[r²SCAN+rVV10] clean m-HfO2(-111), surface Hf atom (bonded to 6 O, and to O of the adsorbate; 1.3 Å below the adsorbate-free surface's top heavy atom; one of 2 alike) beside intact adsorbed acetic acid, coverage 0.76 × 10¹⁴ cm⁻² (remark: at best metastable, as a reacted form is lower): shortest bond length Hf-O = 2.09 Å, longest bond length Hf-O = 2.26 Å, bond length Hf-O (to the adsorbate) = 2.10 Å